Simulation summary

| crystal | case | functional | remark | ¹⁷O NMR quadrupolar coupling parameter C_Q [MHz] |
|---|---|---|---|---|
| a-InGaZnO (In:Ga:Zn = 1:2:1) | O atom (bonded to 2 Ga and 1 Zn; to 3 Ga and 1 Zn without the defect; 2.65 Å from the defect) at an O vacancy (charge 0; the missing O was bonded to 1 In, 2 Ga and 1 Zn; nearest metals Ga at 1.6 Å, In at 1.7 Å, Ga at 2.1 Å, Zn at 2.5 Å and Zn at 3.6 Å) | HSE06 on r2SCAN geometries | such values missed their lab check; a learned potential made the glass | -5.56 |